Simulation summary

ZnSb2(001) slab (Pa-3, #205), film 13.1 angstroms in thickness
functional: r2SCAN+D4
calculated electronic band gap: 0.0 eV

BiSb3S2Te4 (P1, #1), Te_Sb^× defect (site 2 of 3), supercell size: 30 atoms
functional: mBJ
calculated energy gap between occupied and unoccupied states: 0.000 eV